First-principles data

When N substituting for O in cubic Y2O3 (charge +2, spin 1/2, about C1 symmetry, nucleus: Y with 5 O at 2.20 to 2.27 Å and 1 N at 2.30 Å, 2.3 Å from the atom with the most spin) is calculated with HSE06 (remark: the isotropic part lacks core polarization), the ⁸⁹Y Fermi contact coupling a_iso is 5.08 MHz and the A_dip(⁸⁹Y) (A∥ = A_iso + 2A_dip) is 0.29 MHz.